{"compound": "VAu3", "space_group": "Pm-3m", "system": "on the lattice of VRh3", "method": "HSE", "elastic tensor component C44 [GPa]": 181.0, "max. atomic spin moment m_s [μ_B]": 2.816, "ν (Hill average)": 0.384}